Compound, Space group, Case, Method, Remark, Surface formation energy [J/m^2]
MgNi3P2, C2/m, "(001) surface, no spin", DFT (r2SCAN), -, 1.42
defect chalcopyrite CdGa2S4 (110), -, -, DFT (r2SCAN), -, 0.53
Cs4O, I41/amd, (101) surface, r2SCAN+rVV10, -, 0.06
franklinite (ZnFe2O4), -, (100) surface plane, DFT (r2SCAN), may be polar, 1.19